monoclinic barium iridium oxide (Ba2Ir3O10) [C2/m, no. 12], (100)-oriented surface, outermost layer a half layer of O, subsurface O by DFT-r2SCAN → γ_surf 0.9 J m⁻²
orthorhombic Ni-Pt compound Ni3Pt [Pmmm, no. 47], (010)-oriented surface, outermost layer a half layer of Ni, subsurface NiPt by DFT-r2SCAN → γ_surf 2.2 J m⁻²
CuB2S4O16 [P-1], (100) surface, ending in O over O by DFT-r2SCAN → γ_surf 0.1 J m⁻²
D03 Fe3Ga [Fm-3m], (100) surface, ending in half a plane of Fe over FeGa by DFT-r2SCAN → γ_surf 2.1 J m⁻²
tetragonal Y-Fe-Al compound YFe4Al8 [I4/mmm, no. 139], (110)-oriented surface, outermost layer a half layer of Fe, subsurface 2 Al by DFT-r2SCAN → γ_surf 2.0 J m⁻²
MnP-type RuAs, (001)-oriented surface, outermost layer As, subsurface Ru by DFT-r2SCAN → γ_surf 1.5 J m⁻²
cubic Cs2AgSbCl6, (110)-oriented surface, outermost layer a half layer of Cl, subsurface Cs2AgSbCl2 by r2SCAN+rVV10 → γ_surf 0.3 J m⁻²
BaNi2V2O8 [R-3], (01-15) surface, ending in O over 2 O by r2SCAN+U → γ_surf 0.8 J m⁻²